First-principles data

compound & symmetry & system & method & remark & result \\
\hline
gas-phase dissociative electron attachment e⁻ + InMe2(SH) → InMe(SH) + CH3⁻ & - & - & r2SCAN-D4//ωB97X-D3(BJ) & not checked against measurements & thermochemical threshold at 0 K 2.52 eV \\
hexagonal La2O3 & P-3m1 & vacancy of O, charge +1, spin 1/2, on the O site with 6 La at a mean 2.73 Å, about D3d symmetry, nucleus: La with 6 O at 2.30 to 2.72 Å, with the most spin, mean of 6 alike & DD-PBE0 on HSE06 geometries & - & local spin population from Voronoi analysis 0.121 electrons \\
low-density a-InGaZnO4 model with ρ = 5.24 g·cm⁻³ & - & H atom (neighbours Ga at 1.53 Å (which has 3 O); nearest O at 2.36 and 2.53 Å) at an O vacancy holding one H (charge -1; as H on metal; the missing O was bonded to 2 In and 1 Ga; nearest metals In at 1.6 Å, In at 2.0 Å, In at 2.9 Å, In at 3.5 Å and Ga at 3.5 Å) & LAK on r2SCAN geometries & such values missed their lab check, which had only other elements; a learned potential made the glass; metals trap two of the electrons, and in HSE06 such forms are almost never as stable as charge +1 & ²H NMR quadrupolar coupling parameter C_Q 0.090 MHz; EFG tensor asymmetry 0.10 \\
CH3NC(CH3)NCH2 adsorbed on Co(0001) & - & - & detailed balance with unit sticking on rev-vdW-DF2 & this method missed its lab check on binding energies & log10 of the rate constant for desorption in s⁻¹ at 200 °C -7.5; log10 of the rate constant for desorption in s⁻¹ at 300 °C -3.0; log10 of the rate constant for desorption in s⁻¹ at 400 °C 0.2 \\
SrCd2Ga2 & I4/mmm & r2SCAN structure & LAK + Boltzmann transport with a constant mean free path & not checked against measurements & transverse ordinary magnetoresistance Δρ/ρ0 (three-axis mean, B × mean free path = 100 T·nm) 0.83 %; transverse ordinary magnetoresistance Δρ/ρ0 (three-axis mean, B × mean free path = 1000 T·nm) 28 %; relative resistivity change from orbital motion in a longitudinal magnetic field, averaged over three axes at Bℓ = 100 T nm 0.28 %; relative resistivity change from orbital motion in a longitudinal magnetic field, averaged over three axes at Bℓ = 1000 T nm 9.0 % \\
the aqueous oxidation of the Si-Si bond of Si(SiH3)(NH2)(OH)-SiH3 (a cluster model of silicon with nitrogen) by H2O2 & - & 3 further explicit waters, etchant at 1 mol/L, multistep oxidation & PBE0-D3(BJ)/SMD//B3LYP-D4 & this method missed its lab check & ΔG‡ at 25 °C (maximum rise in G from the reactants or any prior minimum) 55.6 kJ/mol; lg(k/s⁻¹) per bond from Eyring theory at 25 °C and c(etchant) = 1 mol/L 3.0 \\
monoclinic P21/c Hf0.5Zr0.5O2 co-doped with Sc (3.12%) and Ta (3.12%) on the cation sublattice & - & relaxed lattice parameters and positions (zero stress), one Hf15Zr15ScTaO64 SQS, no configurational averaging & HSE06 on r2SCAN+rVV10 geometries & not checked against measurements & highest occupied state relative to that of the ferroelectric Pca2_1 phase (anion alignment) 0.02 eV; conduction band minimum relative to that of the polar Pca21 phase (aligned at the anions) -0.12 eV \\
loss of one H atom from adsorbed CH2 to the Ir(111) surface, leaving CH* and H*, at a carbon precoverage of 3.9 atoms per nm² & - & simulation cell of 1.03 nm² in the surface plane & RPBE//rev-vdW-DF2 & not checked against measurements; an adsorbed state may be short-lived; the layer rearranges into a lower form than its reference; the search may have missed a lower arrangement of the layer & reaction energy with each species adsorbed separately -0.35 eV \\
amorphous In-Ga-Zn oxide (In:Ga:Zn = 5:1:6) & - & O atom (bonded to 3 In and 1 Zn; to 3 In without the defect; 2.72 Å from the defect) at an O vacancy holding one H (charge -1; as H on metal; the missing O was bonded to 3 In; nearest metals In at 1.9 Å, In at 2.2 Å, In at 2.4 Å, In at 2.5 Å and Ga at 3.6 Å) & r2SCAN & such values missed their lab check; a learned potential made the glass; it may ionize in a larger cell; metals trap two of the electrons, and in HSE06 such forms are almost never as stable as charge +1; includes a lasting rearrangement of the glass & electric quadrupole coupling constant C_Q of the O-17 nucleus 1.86 MHz; EFG tensor asymmetry 0.82 \\
zinc-blende BP & - & carbon substituting for boron, q = +1, defect density 1×10²⁰ cm⁻³, without phonon-carrier scattering & HSE06 (partly with r2SCAN force constants) + T-matrix and Boltzmann transport & the same calculation in r2SCAN missed its lab check on dopants that give free carriers & mean defect scattering rate of 1.5 THz phonons 0.0012 ns⁻¹; mean defect scattering rate of 2 THz phonons 0.0038 ns⁻¹; mean defect scattering rate of 3 THz phonons 0.022 ns⁻¹; mean defect scattering rate of 4 THz phonons 0.084 ns⁻¹; mean defect scattering rate of 6 THz phonons 0.72 ns⁻¹; mean defect scattering rate of 8 THz phonons 4.4 ns⁻¹ \\
the aqueous equilibrium [Cu(H2O)6]²⁺ + CHO2⁻ ⇌ [Cu(CHO2)(H2O)5]⁺ + H2O & - & ligand, in any protonation state: formate & ωB97M-V/C-PCM//B3LYP-D4 with no outer waters & the same calculation in ωB97M-V/SMD missed its lab check & base-10 logarithm of the binding constant K at 25 °C 13.6 \\
a-SiO2 with a surface OH coverage of 4.1 per nm² & - & hexanethiol adsorbed, lateral cell area: 1.45 nm² & transition-state theory on ωB97M-V//r2SCAN+rVV10 & not checked against measurements; one patch of a glass that a learned potential made; the slab has a lower form & Arrhenius activation energy of molecular desorption at 250 °C 0.93 eV; lg(k_des/s⁻¹), molecular desorption, T = 150 °C 6.8; lg(k_des/s⁻¹), molecular desorption, T = 250 °C 8.9; lg(k_des/s⁻¹), molecular desorption, T = 350 °C 10.4; lg(k_des/s⁻¹), molecular desorption, T = 450 °C 11.4 \\
tetragonal RhSn2 & #140 & r2SCAN-relaxed structure & r2SCAN + SOC + Boltzmann transport with a constant relaxation time & the same calculation in r2SCAN missed its lab check on Hall coefficients for a constant mean free path & low-field Hall coefficient R0 for H ∥ a at T = 295 K 3.83 ×10⁻¹⁰ m³/C; low-field ordinary Hall coefficient RH at 295 K for B ∥ c -0.269 ×10⁻¹⁰ m³/C; directionally averaged low-field Hall coefficient R0 at T = 295 K 2.47 ×10⁻¹⁰ m³/C \\
SiH4 on the clean TiN(111) surface, Ti-terminated & - & coverage 1.08 per nm², reacted: split into SiH2 (on Ti) and 2 × H (on Ti), 2 Si-H bonds opened & rev-vdW-DF2 & the same calculation in r2SCAN+rVV10 missed its lab check; may include a change of the slab's magnetic state & reactive chemisorption energy, gas-phase reference (negative = exothermic) -4.59 eV \\
β-Si3N4 & P63/m & Os on Si's site, in its lowest form at each charge & DD-r2SCAN & the supercell may bias an open shell's anisotropy; not checked against measurements & slope of defect formation energy vs. (001) biaxial tensile strain, charge state -1, Fermi level at VBM -195 meV/%; lowest slope of formation energy vs. tensile strain among defect orientations, uniaxial stress along [100], charge -1, Fermi level at the valence band maximum -210 meV/%; max ∂E_form/∂ε for [100] uniaxial stress, tension positive, maximum taken over orientations, charge state q = -1, εF = VBM 27 meV/% \\
zinc-blende ZnS & - & tin substituting for zinc, net magnetization 1 μB (q = +1), 0 μB (q = 0) & HISS & such values missed their lab check & free-to-bound emission linewidth at 0 K (electron capture in charge state +1) 0.27 eV; emission FWHM at 0 K for hole capture in charge state 0 0.27 eV \\